{"formula": "Li₂BeO₂", "sg": "P3₂21, trigonal", "xc": "DFT-r2SCAN", "density ρ [g/cc]": 2.41, "atomisation energy per atom [eV atom⁻¹]": 4.80}
{"formula": "W2TeSeS2", "sg": "Pmn21", "xc": "r2SCAN+D4", "density ρ [g/cc]": 8.58, "energy relative to competing phases [meV/atom]": 44}
{"formula": "Na4Al3Ge3O12Br", "sg": "P-43n", "xc": "DFT-r2SCAN", "density ρ [g/cc]": 2.93, "energy relative to competing phases [meV/atom]": -15, "atomisation energy per atom [eV atom⁻¹]": 5.10}
{"formula": "HfNi2Be2", "sg": "I4/mmm", "xc": "DFT-r2SCAN", "density ρ [g/cc]": 8.83, "energy relative to competing phases [meV/atom]": 186, "atomisation energy per atom [eV atom⁻¹]": 4.93, "DOS at EF [per eV per atom]": 0.66}
{"formula": "Cs₂CuF₆", "sg": "I4/mmm, tetragonal", "xc": "DFT-PBE", "density ρ [g/cc]": 3.84, "energy relative to competing phases [meV/atom]": -74, "atomisation energy per atom [eV atom⁻¹]": 3.32}
{"formula": "Zr3H4", "sg": "Fd-3m", "xc": "DFT-r2SCAN", "density ρ [g/cc]": 5.65, "atomisation energy per atom [eV atom⁻¹]": 4.24, "DOS at EF [per eV per atom]": 0.161}
{"formula": "LiTaWO₆", "sg": "P312, trigonal", "xc": "DFT-r2SCAN", "density ρ [g/cc]": 7.19, "energy relative to competing phases [meV/atom]": 119, "atomisation energy per atom [eV atom⁻¹]": 6.39}
{"formula": "NbRuSi", "sg": "P6̄2m, hexagonal", "xc": "DFT-r2SCAN", "density ρ [g/cc]": 8.36, "energy relative to competing phases [meV/atom]": 31, "atomisation energy per atom [eV atom⁻¹]": 6.50, "DOS at EF [per eV per atom]": 0.79}
{"formula": "HfCoGe", "sg": "Pnma, orthorhombic", "xc": "DFT-r2SCAN", "density ρ [g/cc]": 11.35, "energy relative to competing phases [meV/atom]": -75, "atomisation energy per atom [eV atom⁻¹]": 5.62, "DOS at EF [per eV per atom]": 0.41}
{"formula": "Pd₆Si₂P", "sg": "P6̄2m, hexagonal", "xc": "DFT-r2SCAN", "density ρ [g/cc]": 9.48, "energy relative to competing phases [meV/atom]": 16, "atomisation energy per atom [eV atom⁻¹]": 4.76, "DOS at EF [per eV per atom]": 0.16}
{"formula": "KAgCl₃", "sg": "P2₁/c, monoclinic", "xc": "HSEsol", "density ρ [g/cc]": 3.30, "energy relative to competing phases [meV/atom]": -11}
{"formula": "U₂NiP", "sg": "Pnma, orthorhombic", "xc": "DFT-r2SCAN", "density ρ [g/cc]": 12.06, "energy relative to competing phases [meV/atom]": 236, "atomisation energy per atom [eV atom⁻¹]": 5.33, "DOS at EF [per eV per atom]": 1.38}
{"formula": "Ba₂(BO₃)(NO₃)", "sg": "P2₁/m, monoclinic", "xc": "DFT-r2SCAN", "density ρ [g/cc]": 3.98, "atomisation energy per atom [eV atom⁻¹]": 5.40}
{"formula": "Li2SnF6", "sg": "R-3", "xc": "r2SCAN+rVV10", "density ρ [g/cc]": 3.90, "energy relative to competing phases [meV/atom]": 108, "atomisation energy per atom [eV atom⁻¹]": 4.26}
{"formula": "FeVO₃", "sg": "Pnma, orthorhombic", "xc": "r2SCAN+rVV10", "density ρ [g/cc]": 5.04, "energy relative to competing phases [meV/atom]": 56, "atomisation energy per atom [eV atom⁻¹]": 5.86, "DOS at EF [per eV per atom]": 0.35}
{"formula": "K₂CdSn", "sg": "P6₃/mmc, hexagonal", "xc": "DFT-r2SCAN", "density ρ [g/cc]": 3.58, "atomisation energy per atom [eV atom⁻¹]": 1.77, "DOS at EF [per eV per atom]": 0.019}
{"formula": "NiP", "sg": "Pbca, orthorhombic", "xc": "DFT-r2SCAN", "density ρ [g/cc]": 5.96, "energy relative to competing phases [meV/atom]": 17, "atomisation energy per atom [eV atom⁻¹]": 4.49, "DOS at EF [per eV per atom]": 0.29}
{"formula": "ordered Cs₀.₅Rb₀.₅Au", "sg": "Fm3̄m, cubic", "xc": "DFT-r2SCAN", "density ρ [g/cc]": 6.90, "energy relative to competing phases [meV/atom]": 20, "atomisation energy per atom [eV atom⁻¹]": 2.39}
{"formula": "KCu3Cl4", "sg": "I-42m", "xc": "r2SCAN+rVV10", "density ρ [g/cc]": 3.74, "energy relative to competing phases [meV/atom]": 93, "atomisation energy per atom [eV atom⁻¹]": 3.28}
{"formula": "Os4Be2Si3", "sg": "Cmmm", "xc": "DFT-r2SCAN", "density ρ [g/cc]": 13.47, "atomisation energy per atom [eV atom⁻¹]": 6.34, "DOS at EF [per eV per atom]": 0.336}
{"formula": "InNbO₃", "sg": "R3, rhombohedral", "xc": "DFT-r2SCAN", "density ρ [g/cc]": 5.66, "energy relative to competing phases [meV/atom]": 57, "atomisation energy per atom [eV atom⁻¹]": 5.77}
{"formula": "NbO₂I", "sg": "Pnma, orthorhombic", "xc": "DFT-PBE", "density ρ [g/cc]": 4.82, "energy relative to competing phases [meV/atom]": -4, "atomisation energy per atom [eV atom⁻¹]": 5.64}
{"formula": "MnCo", "sg": "Pm-3m", "xc": "DFT-PBE", "density ρ [g/cc]": 8.14, "energy relative to competing phases [meV/atom]": 11, "atomisation energy per atom [eV atom⁻¹]": 4.47, "DOS at EF [per eV per atom]": 0.82}
{"formula": "K₂SO₃", "sg": "P3̄m1, trigonal", "xc": "DFT-r2SCAN", "density ρ [g/cc]": 2.47, "energy relative to competing phases [meV/atom]": 86, "atomisation energy per atom [eV atom⁻¹]": 4.06}
{"formula": "monoclinic GeP", "xc": "DFT-r2SCAN", "density ρ [g/cc]": 3.79, "energy relative to competing phases [meV/atom]": -13, "atomisation energy per atom [eV atom⁻¹]": 3.66, "lab value": "GeP (tetragonal high-pressure phase (distorted NaCl), quenched, I4mm): density = 4.9 g/cm³ (X-ray density)"}
{"formula": "sulvanite-type Cu₃TaTe₄", "xc": "r2SCAN+rVV10", "density ρ [g/cc]": 7.12, "energy relative to competing phases [meV/atom]": -70, "atomisation energy per atom [eV atom⁻¹]": 4.14}
{"formula": "Mn2ScSbO6", "sg": "P21/c", "xc": "r2SCAN+rVV10", "density ρ [g/cc]": 5.57, "energy relative to competing phases [meV/atom]": 58, "atomisation energy per atom [eV atom⁻¹]": 5.46}
{"formula": "MgBeTe₂", "sg": "Pna2₁, orthorhombic", "xc": "DFT-r2SCAN", "density ρ [g/cc]": 4.31, "energy relative to competing phases [meV/atom]": 37, "atomisation energy per atom [eV atom⁻¹]": 3.24}
{"formula": "Mn₂CrI₄Br₃", "sg": "R3̄m, rhombohedral", "xc": "r2SCAN+rVV10", "density ρ [g/cc]": 4.67, "energy relative to competing phases [meV/atom]": 206, "atomisation energy per atom [eV atom⁻¹]": 2.82}
{"formula": "AgRuF₆", "sg": "R3̄, rhombohedral", "xc": "DFT-r2SCAN", "density ρ [g/cc]": 4.57, "atomisation energy per atom [eV atom⁻¹]": 3.65}
{"formula": "BaSiF₆", "sg": "F4̄3m, cubic", "xc": "DFT-PBE", "density ρ [g/cc]": 3.51, "energy relative to competing phases [meV/atom]": 21, "atomisation energy per atom [eV atom⁻¹]": 5.17, "lab value": "BaSiF6 (rhombohedral, R-3m): density = 4.29 g/cm³"}
{"formula": "YbAuSi", "sg": "P6₃/mmc, hexagonal", "xc": "DFT-r2SCAN", "density ρ [g/cc]": 10.55, "atomisation energy per atom [eV atom⁻¹]": 4.16, "DOS at EF [per eV per atom]": 1.366}